{"formula": "rhombohedral SrBiFeZrO6", "sg": "R3, No. 146", "xc": "PBEsol", "remark": "not the ground state", "E_form [eV per atom]": -2.27}
{"formula": "orthorhombic Ba4SrCdN2Bi2", "sg": "Cmmm, No. 65", "xc": "WC", "remark": "doubtful: it includes the strain energy of another functional's geometry", "E_form [eV per atom]": -0.76}
{"formula": "orthorhombic TiPt3Al5", "sg": "Imm2, No. 44", "case": "+2% [100] uniaxial strain", "xc": "WC", "DOS near E_F (about ±0.2 eV) [states/eV per atom]": 0.582}
{"formula": "Al5N2PAs2", "sg": "R3m", "xc": "PET-MAD-S 1.6 (machine-learned potential)", "lowest optical phonon frequency at Γ (imaginary shown as negative) [cm⁻¹]": 59.43}